Calculated properties

Task: estimate the r2SCAN+rVV10 result for the tetragonal polymorph of Hf₀.₅Zr₀.₅O₂ (P42/nmc) with germanium replacing 3.12% of the host cations (fully relaxed Zr₁₆Hf₁₅GeO₆₄ supercell, one special quasi-random structure).
Answer: effective coordination number around O 3.2 and average bond length of O 2.122 Å

Q: What does r2SCAN+rVV10 give for the antipolar Pbca phase of Hf₀.₅Zr₀.₅O₂ with Gd substituted on 6.25% of the cation sites and 1.56% of the O sites vacant for charge compensation (εxx = εyy = -1% referred to the polar phase's (001) plane, this phase's own lowest-energy orientation, one SQS realization, Hf₁₅Zr₁₅Gd₂O₆₃)?
A: The effective coordination number around O is 3.4 and the average bond length of O is 2.137 Å.

Q: What does r2SCAN+rVV10 give for polar orthorhombic (Pca21) Hf0.5Zr0.5O2 with Zn on 3.12% of the cation sites and compensating vacancies on 1.56% of the O sites ((001) film at +2% biaxial strain, one quasi-random Zr16Hf15ZnO63 cell)?
A: The effective coordination number around O is 3.3 and the average bond length of O is 2.144 Å.

Task: estimate the r2SCAN+rVV10 result for Sc- and Mo-codoped o-ZrO₂ (Pca2₁), Sc at 6.25% and Mo at 3.12% of the cation sublattice (fully relaxed Zr₂₉Sc₂MoO₆₄ supercell, one special quasi-random structure).
Answer: effective coordination number around O 3.3 and average bond length of O 2.131 Å

Task: estimate the r2SCAN+rVV10 result for t-Hf₀.₅Zr₀.₅O₂:Sc (P42/nmc) with 12.5% Sc on the cation sublattice and 3.12% charge-compensating V_O on the O sublattice (εxx = εyy = 0% referred to the polar phase's (111) plane, this phase's own lowest-energy orientation, one SQS realization, Hf₁₄Zr₁₄Sc₄O₆₂).
Answer: effective coordination number around O 3.5 and average bond length of O 2.150 Å

Task: estimate the r2SCAN+rVV10 result for La- and Ta-codoped o-HfO₂ (Pca2₁), La at 6.25% and Ta at 6.25% of the cation sublattice ((001) thin film under 0% biaxial strain, one quasirandom Hf₂₈La₂Ta₂O₆₄ supercell).
Answer: effective coordination number around O 3.3 and average bond length of O 2.131 Å

Q: What does r2SCAN+rVV10 give for La- and W-codoped o-HfO₂ (Pca2₁), La at 6.25% and W at 3.12% of the cation sublattice (fully relaxed Hf₂₉La₂WO₆₄ supercell, one special quasi-random structure)?
A: The effective coordination number around O is 3.3 and the average bond length of O is 2.127 Å.

Q: What does r2SCAN+rVV10 give for polar orthorhombic (Pca21) Hf0.5Zr0.5O2 with Ge on 6.25% of the cation sites (clamped to the polar phase's (111) plane at -2% biaxial strain, in its own lowest orientation, one quasi-random Hf15Zr15Ge2O64 cell)?
A: The effective coordination number around O is 3.2 and the average bond length of O is 2.097 Å.

Q: What does r2SCAN+rVV10 give for HfO₂ in the orthorhombic Pbcn structure with 3.12% Gd and 3.12% Ta substitution on the cation sublattice (fully relaxed Hf₃₀GdTaO₆₄ supercell, one special quasi-random structure)?
A: The effective coordination number around O is 2.9 and the average bond length of O is 2.079 Å.

Task: estimate the r2SCAN+rVV10 result for antipolar orthorhombic HfO₂ (space group Pbca) in which gadolinium and scandium substitute for 3.12% and 3.12% of the cations, respectively, and 1.56% of the oxygen sites are left empty to compensate (fully relaxed Hf₃₀GdScO₆₃ supercell, one special quasi-random structure).
Answer: effective coordination number around O 3.4 and average bond length of O 2.130 Å

Q: What does r2SCAN+rVV10 give for the antipolar Pbca phase of Hf₀.₅Zr₀.₅O₂ with Co substituted on 3.12% of the cation sites and 1.56% of the O sites vacant for charge compensation (fully relaxed Zr₁₆Hf₁₅CoO₆₃ supercell, one special quasi-random structure)?
A: The effective coordination number around O is 3.4 and the average bond length of O is 2.136 Å.

Task: estimate the r2SCAN+rVV10 result for aluminum-doped Hf₀.₅Zr₀.₅O₂ in the polar Pca2_1 phase, Al on 6.25% of cation sites with compensating V_O on 1.56% of O sites (εxx = εyy = -1% referred to the polar phase's (001) plane, this phase's own lowest-energy orientation, one SQS realization, Hf₁₅Zr₁₅Al₂O₆₃).
Answer: effective coordination number around O 3.3 and average bond length of O 2.108 Å

Task: estimate the r2SCAN+rVV10 result for lutetium-doped Hf₀.₅Zr₀.₅O₂, monoclinic P21/c polymorph, 18.8% cation-site substitution, 4.69% of O sites vacant as compensation (fully relaxed Hf₁₃Zr₁₃Lu₆O₆₁ supercell, one special quasi-random structure) (remark: the monoclinic phase is strongly distorted).
Answer: effective coordination number around O 3.4 and average bond length of O 2.140 Å

Task: estimate the r2SCAN+rVV10 result for monoclinic (P21/c) HfO2 with In on 12.5% of the cation sites and Nb on 12.5% of the cation sites (stress-free, one quasi-random Hf24In4Nb4O64 cell).
Answer: effective coordination number around O 3.4 and average bond length of O 2.118 Å

Task: estimate the r2SCAN+rVV10 result for Gd,Si-codoped polar orthorhombic (Pca2_1) ZrO₂ with Gd on 6.25% and Si on 3.12% of the cation sites and compensating vacancies on 1.56% of the O sites (fully relaxed Zr₂₉Gd₂SiO₆₃ supercell, one special quasi-random structure).
Answer: effective coordination number around O 3.2 and average bond length of O 2.112 Å

Q: What does r2SCAN+rVV10 give for wurtzite Zn0.67Mg0.33O with Sr on 8.33% of the cation sites (stress-free, one quasi-random Zn28Mg16Sr4O48 cell)?
A: The effective coordination number around O is 3.8 and the average bond length of O is 1.984 Å.